DFT results

Th2SeI2 (R-3m, #166) | anisotropic Eliashberg theory in PBEsol | superconducting temperature by anisotropic Eliashberg theory: 0.0 K